Task: estimate the SevenNet-l3i5 (machine-learned potential) result for YSeF (P4/nmm, #129).
Answer: heat of formation -2.44 eV atom⁻¹

Task: estimate the r2SCAN result for Ga3Al2N4P (R3m, #160).
Answer: atomic volume 12.5 Å³ per atom

Q: What does r²SCAN+D4 give for ordered AgAl0.5Ga0.5S1.5Te0.5 (P1, #1)?
A: The ε∞ (isotropic average) is 6.455 and the long-wavelength refractive index n∞ averaged over polarisation directions is 2.541.

Q: What does MACE-MPA-0 (machine-learned potential) give for Cd3HgS3Se (Amm2)?
A: The bulk modulus B0 is 47 GPa.

Q: What does r²SCAN+D3(BJ) give for HgB2C8N8 (P-3m1, #164)?
A: The lowest zone-center optical phonon frequency (negative if imaginary) is 16.66 cm-1.

Task: estimate the PBEsol result for LuGeTe (P4/nmm, #129).
Answer: electrical resistivity at 300 K 31.6 μΩ cm

Q: What does GFN1-xTB (tight binding) give for ordered Sn0.25Si0.25Ge0.5 (P3m1, #156) (4.5 GPa)?
A: The atomic volume is 24.1 Å³ per atom.

Task: estimate the r2SCAN result for InGa4N3As2 (R3m, #160).
Answer: lowest zone-center optical phonon frequency (negative if imaginary) 41.63 cm-1

Q: What does MACE-MPA-0 (machine-learned potential) give for Ba2MgPd (R3m, #160)?
A: The atomic volume is 41.2 Å³ per atom.

Task: estimate the HSE06 result for Ag2AuGaF6 (C2/m, #12).
Answer: heat of formation -1.69 eV atom⁻¹

Q: What does PBEsol give for WRu3Cu2 (P4/mmm, #123)?
A: The heat of formation is 0.30 eV atom⁻¹.

Task: estimate the r2SCAN result for Li2TlI3 (P-4m2, #115) (2 GPa).
Answer: a 4.228 Å, c-axis length 10.60 Å, crystallographic density Dx 5.250 g/cm3, mean nearest-neighbour (NN) spacing 2.831 Å, shortest I–neighbor distance in the first coordination shell 2.665 Å and maximum first-shell I–neighbour separation r_max 2.696 Å

Task: estimate the RPA@r²SCAN result for HfZr2 (I4/mmm, #139).
Answer: heat of formation 0.06 eV atom⁻¹

Task: estimate the PBEsol result for NbOsAs (F-43m, #216).
Answer: calculated Eg^dir 1.348 eV

Q: What does PBEsol give for Ba2CaB2Se5S (P1, #1)?
A: The polycrystalline longitudinal sound velocity is 3.557 km s⁻¹, the transverse sound velocity vt of the polycrystalline aggregate is 1.783 km s⁻¹ and the Debye temperature derived from elastic moduli is 201.1 K.

Q: What does PBEsol give for NbVN2 (Imm2, #44)?
A: The Poisson's ratio (Hill) is 0.221, the polycrystalline longitudinal sound velocity is 9.368 km s⁻¹, the transverse sound velocity vt of the polycrystalline aggregate is 5.605 km s⁻¹ and the Debye temperature derived from elastic moduli is 869.5 K.

Q: What does TM give for Ca2Rh3As (R-3m, #166)?
A: The heat of formation is -0.64 eV atom⁻¹.

Task: estimate the PBEsol result for Na2TiTeO6 (R3, #146).
Answer: atomic volume 12.5 Å³ per atom

Task: estimate the MACE-MPA-0+D3(BJ) (machine-learned potential) result for Cd2TiO4 (C2/m).
Answer: heat of formation -2.01 eV atom⁻¹

Task: estimate the r2SCAN result for CsInRuH6 (P312).
Answer: a 4.726 Å, c-axis length 6.773 Å, crystallographic density Dx 4.497 g/cm3 and mean nearest-neighbour (NN) spacing 1.860 Å

Task: estimate the PET-OMat-S (machine-learned potential) result for PtAl4Ge (P4/mmm, #123).
Answer: bulk modulus B0 86 GPa

Q: What does rSCAN give for ordered CaS0.5Se0.5 (R-3m, #166) (under biaxial strain of +1.5% in the (0001) plane)?
A: The strain energy is 3.521 meV atom⁻¹ and the avg. in-plane stress (+ = tension) is 1.579 GPa.

Q: What does SevenNet-l3i5 (machine-learned potential) give for Cd4Zn2Se3STe2 (C2, #5)?
A: The atomic volume is 29.1 Å³ per atom.

Q: What does WC give for Co4Ni (Immm, #71) (under biaxial strain of +2.4% in the (100) plane)?
A: The total magnetic moment per atom is 1.46 μB/atom.

Task: estimate the AFQMC result for tetragonal KN3 (I4/mcm).
Answer: cohesive energy Ec 3.955 eV atom⁻¹

Q: What does PBEsol give for Hf2Ta2CN3 (P4mm, #99)?
A: The elastic stiffness constant C33 is 616.0 GPa, the elastic stiffness constant C44 is 122.5 GPa, the Poisson's ratio (Hill) is 0.261, the polycrystalline longitudinal sound velocity is 6.102 km s⁻¹, the transverse sound velocity vt of the polycrystalline aggregate is 3.469 km s⁻¹ and the Debye temperature derived from elastic moduli is 515.2 K.

Task: estimate the PBEsol result for NbRu4Mo (P-6m2, #187) (remark: doubtful: the average over energy may be far from the value at the Fermi level itself, and can even change the other way).
Answer: electronic density of states near the Fermi level (within about 0.2 eV) 0.465 states/eV per atom

Q: What does PET-OMAD-S+D3(BJ) (machine-learned potential) give for Ba3CaS4 (P4/mmm)?
A: The shear modulus (VRH average) is 27.32 GPa, the Young's modulus (Voigt–Reuss–Hill average) is 69.59 GPa, the elastic stiffness constant C11 is 85.35 GPa, the elastic stiffness constant C12 is 52.63 GPa, the elastic stiffness constant C13 is 15.33 GPa and the elastic stiffness constant C33 is 124.0 GPa.

Task: estimate the PBEsol result for Hf5SnSe12 (F222, #22).
Answer: average nearest-neighbor distance around Hf (CN = 4) 2.649 Å

Task: estimate the LDA result for GeSe (Cmc21, #36).
Answer: electronic density of states near the Fermi level (within about 0.4 eV) 0.124 states/eV per atom

Q: What does rVV10 give for ordered ScBr0.5Cl2.5 (P1, #1)?
A: The heat of formation is -2.30 eV atom⁻¹.

Task: estimate the r²SCAN+D4 result for Sr2LiO2Br (R-3m, #166).
Answer: ε∞ (isotropic average) 3.067, long-wavelength refractive index n∞ averaged over polarisation directions 1.751 and ne − no -0.097